Calculated properties

Q: What does r2SCAN+D3(BJ)-ATM give for monoclinic strontium calcium vanadium oxide (SrCaV2O7) (C2, #5)?
A: The theoretical E_gap is 3.70 eV.

Task: estimate the r2SCANh result for PbBeZn2S4 (P3m1).
Answer: theoretical E_gap 1.10 eV